Crystal, Space group, System, Theory, Remark, Result, experimental value
LiZrIrSi, F-43m, on the lattice of LiTiIrSi, DFT-HSE06, -, calculated minimum direct energy gap 2.917 eV, -
orthorhombic C3H3IO2, Cmce, -, HSE06+D3(BJ), -, calculated minimum direct energy gap 3.768 eV, -
elpasolite Cs2KGaF6, -, -, GLLB-SC, -, calculated minimum direct energy gap 11.33 eV, -
cubic Mg2RuH6, Fm-3m, uniaxial [111] strain of -1%, DFT-HSE06, -, calculated minimum direct energy gap 4.569 eV; energy difference ΔE with respect to the unstrained lattice 0.393 meV atom⁻¹; stress along the uniaxial loading direction (positive for tension) -1.426 GPa, -
tetragonal BeHg4Te5, I-4, -, DFT-r2SCAN, doubtful, calculated minimum direct energy gap 0.234 eV, -
tetragonal Na2AgAsS4, I-4, -, DFT-PBEsol, -, calculated minimum direct energy gap 1.209 eV, -
rhombohedral As2S2Se, R-3m, -, DFT-r2SCAN, -, calculated minimum direct energy gap 1.123 eV, -
tetragonal SnSi7, P-4m2, in the unit cell of GeSi7, DFT (LDA), doubtful: the gap is so narrow that the bands may be crossed or inverted, calculated minimum direct energy gap 0.162 eV, -
tetragonal Pb4ZnS5, I4, -, DFT-HSE06, -, calculated minimum direct energy gap 1.821 eV, -
monoclinic Y2O3, C2/m, -, evGW0@PBEsol, -, calculated minimum direct energy gap 6.120 eV, "Y2O3 (cubic, Ia-3): band gap = 5.6 eV"
triclinic In5AlAs2P4, P1, +1% equibiaxial strain in (010), DFT-PBEsol, -, calculated minimum direct energy gap 0.560 eV, -
monoclinic BaSrBi4O12, C2/m, +0.8% equibiaxial strain in (001), DSH, -, calculated minimum direct energy gap 3.806 eV, -
trigonal Pb5SnS5Se, P3m1, -, DFT-HSE06, -, calculated minimum direct energy gap 0.495 eV, -
monoclinic Ga2Al2NP3, Cm, "(100) in-plane biaxial strain of +2%, no out-of-plane cell relaxation", DFT-HSE06, -, calculated minimum direct energy gap 1.177 eV; hole conductivity effective mass (directional harmonic mean) 0.278 m0; energy difference ΔE with respect to the unstrained lattice 11.05 meV atom⁻¹; ⟨σ∥⟩ (tension positive) 4.837 GPa, -
orthorhombic TaNbN2, Imm2, "(001) in-plane biaxial strain of -3%, no out-of-plane cell relaxation", HSE06@PBE, -, calculated minimum direct energy gap 1.337 eV, -
monoclinic Ga6AlN2P5, Cm, -, DFT-HSE06, -, calculated minimum direct energy gap 1.781 eV, -
monoclinic SrGe2I6, C2/m, "(001) in-plane biaxial strain of +2%, no out-of-plane cell relaxation", DFT (LDA), -, calculated minimum direct energy gap 2.324 eV, -
orthorhombic SeO2Cl2, Fdd2, at 8 GPa, r²SCAN+D3(BJ), -, calculated minimum direct energy gap 2.817 eV, -
AuBi3O6, P2/m, -, DFT-r2SCAN, -, calculated minimum direct energy gap 1.408 eV, -
monoclinic La4SnPbO10, P2/m, -, B3LYP, -, calculated minimum direct energy gap 3.150 eV, -
trigonal Zn2SnPbW2O12, P-3, in the unit cell of Zn2SnGeW2O12, M11, -, calculated minimum direct energy gap 8.680 eV, -
HgZnSeTe, Pmn21, +1% uniaxial strain along [100], DFT-r2SCAN, doubtful: the gap is so narrow that the bands may be crossed or inverted, calculated minimum direct energy gap 0.158 eV, -
monoclinic Ba2MgHgO4, P2/m, -, M06, -, calculated minimum direct energy gap 3.951 eV, -
monoclinic AsS, C2/c, -, GW (G₀W₀@r²SCAN), -, calculated minimum direct energy gap 2.515 eV, -